## TiSi2 (Cmcm, no. 63), P at a vacancy trap on the Si sublattice, minimum-energy site among the crystallographically distinct Si positions
r2SCAN+rVV10 on rescaled r2SCAN geometries results
remark: not checked against measurements; the lowest interstitial has a host atom off its site, which may take a high barrier to reach; in the undisturbed crystal it would dissolve less, bind to vacancies more strongly and perhaps move faster
log10 of the vacancy concentration per host atom required to trap 50% of the P at 100 °C: -72.3
log10 of the vacancy concentration per host atom required to trap 50% of the P at 400 °C: -40.0
log10 of the vacancy concentration per host atom required to trap 50% of the P at 800 °C: -25.0